Calculated properties

interface between Ga and 6H-SiC(000-1) / r2SCAN / interfacial energy per unit area (γ_int) 1.42 J m-2
Ir2P on 6H-SiC(0001) / r2SCAN / interfacial energy per unit area (γ_int) 1.10 J m-2
interface between Lu5Si3 and Si(100), with B segregation / r2SCAN / interfacial energy per unit area (γ_int) 0.82 J m-2
interface between ScIr and ZnO(0001) / r2SCAN / interfacial energy per unit area (γ_int) -2.00 J m-2
Mg2Au on AlN(10-10) / r2SCAN / interfacial energy per unit area (γ_int) 1.50 J m-2
interface between PtGa2 and Si(111) / r2SCAN / interfacial energy per unit area (γ_int) 0.65 J m-2
YIr on CdS(000-1) / r2SCAN / interfacial energy per unit area (γ_int) -1.23 J m-2
interface between HfZn2 and diamond(111) / r2SCAN / interfacial energy per unit area (γ_int) 2.32 J m-2
NiSi on Si(111), with segregated N / r2SCAN / interfacial energy per unit area (γ_int) 0.88 J m-2
interface between BePd and ZnO(10-10) / r2SCAN / interfacial energy per unit area (γ_int) -1.06 J m-2
interface between Rh2Si and 6H-SiC(000-1) / r2SCAN / interfacial energy per unit area (γ_int) 1.37 J m-2
interface between Nb5Si3 and Si(111), with H segregation / r2SCAN / interfacial energy per unit area (γ_int) 1.19 J m-2
interface between CuS and ZnO(0001) / r2SCAN / interfacial energy per unit area (γ_int) 1.65 J m-2
interface between LaGe and InAlP2(110) / r2SCAN / interfacial energy per unit area (γ_int) -0.18 J m-2
interface between ZrGa and GaN(0001) / r2SCAN / interfacial energy per unit area (γ_int) 0.50 J m-2
interface between MoIr and 3C-SiC(110) / r2SCAN / interfacial energy per unit area (γ_int) 2.29 J m-2